DFT results

gaseous WOCl4(thf), thf: tetrahydrofuran by PBE0-D3(BJ) → dipole moment 5.68 D, HOMO level -8.46 eV, calculated frontier orbital energy gap 4.14 eV, vibrational zero-point energy 337.2 kJ/mol, entropy at 298 K and standard pressure 507 J/(mol K), strongest IR band position (harmonic) 364 cm⁻¹
gaseous NHBr2, name: dibromoamine by ωB97M-V without VV10//ωB97X-D3(BJ) → dipole moment 1.16 D, static electronic polarizability (α_xx + α_yy + α_zz)/3 8.32 Å³
gaseous V(CH3)Cl3 by ωB97X-D3(BJ) → dipole moment 1.87 D
gaseous SnMe(OMe)2, name: dimethoxo(methyl)tin by ωB97M-V without VV10//ωB97X-D3(BJ) → dipole moment 1.30 D
gaseous Zr(NH2)2(NMe2)2, name: diamidobis(dimethylamido)zirconium by ωB97M-V without VV10//ωB97X-D3(BJ) → dipole moment 0.42 D
gaseous W(vinyl)Cl5 by PBE0-D3(BJ) → dipole moment 2.26 D, HOMO level -8.35 eV, calculated frontier orbital energy gap 3.60 eV, vibrational zero-point energy 125.1 kJ/mol, entropy at 298 K and standard pressure 468 J/(mol K), strongest IR band position (harmonic) 378 cm⁻¹
Mn–Xe pair (neutral atoms, isolated), lowest electronic state found, positive if the Xe end is positive by scalar-relativistic r2SCAN → dipole moment at R = 0.7 Å -1.50 D, dipole moment at R = 0.8 Å 0.47 D, dipole moment at R = 0.9 Å 0.61 D, dipole moment at R = 1 Å 0.66 D, dipole moment at R = 1.1 Å 0.69 D, dipole moment at R = 1.2 Å 0.05 D
an isolated pair of neutral Cu and Br atoms, lowest electronic state found, positive if the Br end is positive by scalar-relativistic r2SCAN → dipole moment at R = 0.6 Å 0.89 D, dipole moment at R = 0.7 Å 0.77 D, dipole moment at R = 0.8 Å 1.66 D, dipole moment at R = 0.9 Å 0.55 D, dipole moment at R = 1 Å -0.44 D, dipole moment at R = 1.1 Å -1.24 D
gaseous B(OMe)2, name: dimethoxoboron by ωB97M-V without VV10//ωB97X-D3(BJ) → dipole moment 1.17 D
an isolated pair of neutral Rh and La atoms, lowest electronic state found, positive if the La end is positive by scalar-relativistic r2SCAN → dipole moment at R = 0.35 Å 1.08 D, dipole moment at R = 0.4 Å 2.10 D, dipole moment at R = 0.45 Å 4.14 D, dipole moment at R = 0.5 Å 1.29 D, dipole moment at R = 0.6 Å -1.55 D, dipole moment at R = 0.7 Å 2.49 D
gaseous PtH(CH3)2I by ωB97X-D3(BJ) → dipole moment 4.17 D
gaseous GeH3Cl by ωB97X-D3(BJ) → dipole moment 2.04 D
gaseous ZrBr4 by PBE0-D3(BJ) → dipole moment 0.00 D, HOMO level -8.85 eV, calculated frontier orbital energy gap 6.05 eV, vibrational zero-point energy 9.1 kJ/mol, entropy at 298 K and standard pressure 397 J/(mol K), strongest IR band position (harmonic) 317 cm⁻¹
an isolated pair of neutral Ti and Mn atoms, lowest electronic state found, positive if the Mn end is positive by scalar-relativistic r2SCAN → dipole moment at R = 0.2 Å 1.28 D, dipole moment at R = 0.25 Å -1.72 D, dipole moment at R = 0.3 Å -1.89 D, dipole moment at R = 0.35 Å -1.99 D, dipole moment at R = 0.4 Å 0.36 D, dipole moment at R = 0.45 Å 0.67 D
gaseous WO2(OMe), name: methoxodioxotungsten by ωB97M-V without VV10//ωB97X-D3(BJ) → dipole moment 4.77 D
gaseous YCl3(OMe2), name: trichloro(dimethyl ether)yttrium by ωB97M-V without VV10//ωB97X-D3(BJ) → dipole moment 5.88 D
an isolated pair of neutral P and Sn atoms, lowest electronic state found, positive if the Sn end is positive by scalar-relativistic r2SCAN → dipole moment at R = 0.25 Å -0.34 D, dipole moment at R = 0.3 Å -1.39 D, dipole moment at R = 0.35 Å -1.90 D, dipole moment at R = 0.4 Å -1.89 D, dipole moment at R = 0.45 Å 0.23 D, dipole moment at R = 0.5 Å -1.55 D
gaseous TiEt3 by PBE0-D3(BJ) → dipole moment 1.60 D, HOMO level -4.95 eV, calculated frontier orbital energy gap 3.99 eV, vibrational zero-point energy 493.1 kJ/mol, entropy at 298 K and standard pressure 478 J/(mol K), strongest IR band position (harmonic) 494 cm⁻¹
gaseous Ni(CO)3 by PBE0-D3(BJ) → dipole moment 0.00 D, HOMO level -7.44 eV, calculated frontier orbital energy gap 4.66 eV, vibrational zero-point energy 62.2 kJ/mol, entropy at 298 K and standard pressure 357 J/(mol K), strongest IR band position (harmonic) 2128 cm⁻¹
gaseous Mg(NEtMe)(OH), name: (ethylmethylamido)(hydroxo)magnesium by ωB97M-V without VV10//ωB97X-D3(BJ) → dipole moment 0.69 D
gaseous HfCpF2, name: (cyclopentadienyl)difluorohafnium by ωB97M-V without VV10//ωB97X-D3(BJ) → dipole moment 2.98 D
gaseous SnMe3(CH2tBu) by PBE0-D3(BJ) → dipole moment 0.22 D, HOMO level -7.22 eV, calculated frontier orbital energy gap 6.86 eV, vibrational zero-point energy 674.9 kJ/mol, entropy at 298 K and standard pressure 519 J/(mol K), strongest IR band position (harmonic) 778 cm⁻¹
gaseous [Ga(NEtMe)]2 by PBE0-D3(BJ) → dipole moment 0.00 D, HOMO level -4.90 eV, calculated frontier orbital energy gap 3.67 eV, vibrational zero-point energy 576.8 kJ/mol, entropy at 298 K and standard pressure 506 J/(mol K), strongest IR band position (harmonic) 2977 cm⁻¹
As–Tc pair (neutral atoms, isolated), lowest electronic state found, positive if the Tc end is positive by scalar-relativistic r2SCAN → dipole moment at R = 0.7 Å -2.58 D, dipole moment at R = 0.8 Å -2.84 D, dipole moment at R = 0.9 Å -2.91 D, dipole moment at R = 1 Å -2.40 D, dipole moment at R = 1.1 Å -0.96 D, dipole moment at R = 1.2 Å -0.25 D
gaseous InCl2(iPr-amd), iPr-amd: N,N'-diisopropylacetamidinato by PBE0-D3(BJ) → dipole moment 6.58 D, HOMO level -6.68 eV, calculated frontier orbital energy gap 5.65 eV, vibrational zero-point energy 647.4 kJ/mol, entropy at 298 K and standard pressure 581 J/(mol K), strongest IR band position (harmonic) 1571 cm⁻¹
Cu–Nb pair (neutral atoms, isolated), lowest electronic state found, positive if the Nb end is positive by scalar-relativistic r2SCAN → dipole moment at R = 0.3 Å 0.38 D, dipole moment at R = 0.35 Å 2.57 D, dipole moment at R = 0.4 Å 4.07 D, dipole moment at R = 0.45 Å 3.99 D, dipole moment at R = 0.5 Å 3.27 D, dipole moment at R = 0.6 Å 4.11 D
gaseous Zr(OMe)3(OEt) by PBE0-D3(BJ) → dipole moment 0.15 D, HOMO level -7.48 eV, calculated frontier orbital energy gap 7.21 eV, vibrational zero-point energy 508.4 kJ/mol, entropy at 298 K and standard pressure 568 J/(mol K), strongest IR band position (harmonic) 1214 cm⁻¹
an isolated pair of neutral B and Kr atoms, lowest electronic state found, positive if the Kr end is positive by scalar-relativistic r2SCAN → dipole moment at R = 0.9 Å 3.84 D, dipole moment at R = 1 Å 4.38 D, dipole moment at R = 1.1 Å 4.85 D, dipole moment at R = 1.2 Å 5.22 D, dipole moment at R = 1.3 Å 5.47 D, dipole moment at R = 1.4 Å 5.57 D
gaseous NbHF4 by PBE0-D3(BJ) → dipole moment 0.20 D, HOMO level -9.83 eV, calculated frontier orbital energy gap 6.83 eV, vibrational zero-point energy 43.4 kJ/mol, entropy at 298 K and standard pressure 334 J/(mol K), strongest IR band position (harmonic) 707 cm⁻¹
gaseous AlMe(NH3), name: ammine(methyl)aluminium by ωB97M-V without VV10//ωB97X-D3(BJ) → dipole moment 4.62 D
gaseous Ta(CH3O)5 by ωB97X-D3(BJ) → dipole moment 1.15 D
gaseous TiBr4 by ωB97X-D3(BJ) → dipole moment 0.00 D